Simulation summary

| Crystal | Symmetry | Case | Functional | Remark | Result |
|---|---|---|---|---|---|
| HfS₂ (P-3m1) with As replacing 1.04% of the S atoms, i.e. 3.1×10²⁰ As atoms per cm³ | - | neutral dopants periodically arranged in the layered bulk, cell fixed to the undoped r2SCAN+rVV10 one, spin-orbit interaction omitted | LAK on r2SCAN+rVV10 geometries | not checked against measurements; the valence band edge is ill-defined | calculated mean energy of the second-lowest minority-spin As p level in the gap (above the valence band edge) 0.93 eV; calculated bottom of the second-lowest minority-spin As p level in the gap (above the valence band edge) 0.91 eV; calculated top of the second-lowest minority-spin As p level in the gap (above the valence band edge) 0.95 eV; filling of the second-lowest minority-spin As p level in the gap 0.0 %; share on As of the second-lowest minority-spin As p level in the gap 34 % |
| amorphous In-Ga-O with In:Ga = 1:5 | - | Ga atom (bonded to 4 O; 3.77 Å from the defect) at an O vacancy holding one H (charge -1; as H on metal; the missing O was bonded to 3 Ga; nearest metals Ga at 1.8 Å, Ga at 1.8 Å, Ga at 2.0 Å, Ga at 3.3 Å and Ga at 3.6 Å) | HSE06 on r2SCAN geometries | such values missed their lab check; a learned potential made the glass; metals trap two of the electrons, and in HSE06 such forms are almost never as stable as charge +1 | quadrupole coupling C_Q of ⁷¹Ga 22.5 MHz |
| oxidation of the Si–H bond in SiH₂(OH)-H by HO₂⁻ in water | - | explicit solvation by 3 extra waters, 1 molar etchant, oxidation in more than one elementary step | r2SCAN-D4/SMD//B3LYP-D4 | this method missed its lab check; the change with temperature is unreliable | log10 of the Eyring rate per bond in s⁻¹ (80 °C, 1 mol/L of etchant) 8.3 |
| quartz (SiO₂) | P3₂21 | Cu–Hf defect pair (Cuᵢ–Hf(Si)), charge +2, spin 1/2, about C1 symmetry, nucleus: O with 1 Si at 1.67 Å, 1 Cu at 1.89 Å and 1 Hf at 2.02 Å, 1.89 Å from the atom with the most spin | HSE06 hybrid DFT | - | principal ¹⁷O hyperfine value (smallest in size) -17.4 MHz; principal ¹⁷O hyperfine value (middle in size) -17.5 MHz; principal ¹⁷O hyperfine value (largest in size) -54.3 MHz; core-polarization part of the isotropic ¹⁷O hyperfine coupling 9.03 MHz |
| gaseous LaCl3(py)⁺ | - | doublet, cation of: trichloro(pyridine)lanthanum | ωB97X-D3(BJ) | - | shortest La-Cl distance (center to ligand) 2.549 Å; longest La-Cl distance (center to ligand) 2.713 Å; La-N distance 2.533 Å; smallest Cl-La-Cl angle 58 degrees; largest Cl-La-Cl angle 127 degrees; smallest Cl-La-N angle 107 degrees |
| the reaction HCOOH* → HCOO* + H* on Mo(110) precovered with 5.3 I per nm² | - | 1.12 nm² cell | optB88-vdW//rev-vdW-DF2 | not checked against measurements | reaction energy (each species adsorbed separately) -1.18 eV |
| bilayer of GaSe-type GaInSe2 (Se-In-Ga-Se from the bottom) on SnSe2 midway between AbC AbbA and AbC BccB stacking | - | stacking notation starts at the bottom, capitals mark anions, common in-plane lattice imposed on the layers | rev-vdW-DF2 | not checked against measurements | electrostatic potential step (vacuum above minus below) 294.7 mV |
| amorphous In-Zn-O with In:Zn = 1:2 | - | In atom (neighbours O at 2.11, 2.15, 2.21 and 2.32 Å; H at 1.80 Å; nearest metal Zn at 3.01 Å; 1.8 Å from the defect) at an O vacancy holding two H (charge 0; as two H on metals; the missing O was bonded to 1 In and 3 Zn; nearest metals Zn at 1.9 Å, Zn at 2.0 Å, In at 2.1 Å, Zn at 2.7 Å and Zn at 2.9 Å) | HSE06 on r2SCAN geometries | such values missed their lab check, which had only other elements; a learned potential made the glass | quadrupole coupling C_Q of ¹¹⁵In -288 MHz; field-gradient asymmetry η 0.41 |